First-principles data

| formula | space group | case | method | remark | surface energy [J/m²] |
|---|---|---|---|---|---|
| (0001) rhombohedral Pd6Ca2Si surface | R-3m | film thickness 15.1 Å | PET-OMat-S (machine-learned potential) | doubtful | 1.02 |
| (100) tetragonal PtFe8 surface | I4/mmm | film thickness 8.6 Å | vdW-DF2 | doubtful: it includes the strain energy of another functional's geometry | 1.82 |
| (100) tetragonal SnTa8 surface | I4/mmm | film thickness 19.6 Å | r²SCAN | - | 3.09 |
| BaSr2In3 | P4/mmm | (110) surface, 8.6 Å film | r2SCAN+SOC | - | 0.56 |
| (11-20) rhombohedral Ni2Co3 surface | R-3m | film thickness 4.9 Å | SevenNet-0 (machine-learned potential) | - | 2.30 |
| (11-20) rhombohedral Al2CuNi surface | R3m | film thickness 5.5 Å | SOGGA | doubtful: it includes the strain energy of another functional's geometry | 1.65 |
| Rh2S3 | Pbcn | (010) surface, 8.9 Å film | r²SCAN | - | 1.25 |
| Al5NP3As | Imm2 | (100) surface, 5.6 Å film | rMS-RPBEl | - | 0.90 |
| (110) cubic ZnPtRhSc surface | F-43m | film thickness 6.6 Å | vdW-DF2 | doubtful: it includes the strain energy of another functional's geometry | 1.00 |
| ZrNiSi2 | Cmcm | (001) surface, 13.4 Å film | HISS | doubtful: it includes the strain energy of another functional's geometry | 1.66 |
| (100) tetragonal GaCuPt2Sr surface | I-4m2 | film thickness 8.3 Å | MS-PBEl | doubtful: it includes the strain energy of another functional's geometry | 1.04 |
| (100) tetragonal CdKAs surface | P4/nmm | film thickness 11.3 Å | r²SCAN | - | 0.47 |
| UNi2In | Fm-3m | (110) surface, 6.8 Å film | GGA-PBEsol | - | 1.46 |
| (10-10) trigonal AlIn5As6 surface | P31m | film thickness 19.1 Å | PET-OMat-S (machine-learned potential) | - | 0.41 |
| (100) tetragonal AlCu2BSe4 surface | I-4 | film thickness 13.4 Å | HSE | - | 0.84 |
| (110) tetragonal Pt2HfMgSb2 surface | I-42d | film thickness 11.1 Å | r2SCAN+SOC | doubtful: it includes the strain energy of another functional's geometry | 1.35 |
| (110) orthorhombic SnCu2SSe2 surface | Cmc21 | film thickness 17.6 Å | HISS | doubtful: it includes the strain energy of another functional's geometry | 0.43 |
| (100) tetragonal AlMn2Si surface | I4/mmm | film thickness 5.6 Å | r2SCAN+rVV10 | - | 1.72 |
| (110) cubic InMgSrBa surface | F-43m | film thickness 5.8 Å | HSE | doubtful: it includes the strain energy of another functional's geometry | 0.44 |
| (10-10) hexagonal Ga5PtSc3 surface | P-62m | film thickness 22.9 Å | GGA-PBEsol | - | 1.63 |
| SrRuSi3 | I4mm | (100) surface, 6.3 Å film | r2SCAN+SOC | doubtful: it includes the strain energy of another functional's geometry | 1.05 |
| (110) tetragonal Nb5S2 surface | I4/mmm | film thickness 7.1 Å | HSE | doubtful: it includes the strain energy of another functional's geometry | 1.65 |
| (001) monoclinic Ni2Fe3Mn surface | C2/m | film thickness 5.2 Å | GGA-PBEsol | - | 3.00 |
| (110) orthorhombic In4PtSr surface | Cmcm | film thickness 4.4 Å | WC | doubtful: it includes the strain energy of another functional's geometry | 0.93 |
| (010) monoclinic In3ScS6 surface | P21/m | film thickness 3.8 Å | vdW-DF2 | doubtful: it includes the strain energy of another functional's geometry | 0.15 |
| BaCaSb | P4/nmm | (100) surface, 7.4 Å film | LDA | doubtful: it includes the strain energy of another functional's geometry | 0.61 |
| (110) tetragonal Al2Ga2InN5 surface | I4mm | film thickness 6.4 Å | LDA | doubtful: it includes the strain energy of another functional's geometry | 1.00 |
| (001) cubic BiNiSe surface | P213 | film thickness 9.2 Å | r2SCAN+rVV10 | - | 0.71 |
| Rb2TeBr4I2 | I4/m | (101) surface, 6.4 Å film | r²SCAN | - | 0.06 |
| (101) tetragonal AlFe5V4 surface | P4/mmm | film thickness 11.1 Å | r²SCAN | doubtful | 2.85 |
| NbNi | P4/mmm | (101) surface, 13.2 Å film | PET-OMat-S (machine-learned potential) | - | 2.03 |
| RbLi2AcBi2 | P-3m1 | (11-20) surface, 4.9 Å film | MACE-MPA-0 (machine-learned potential) | - | 0.46 |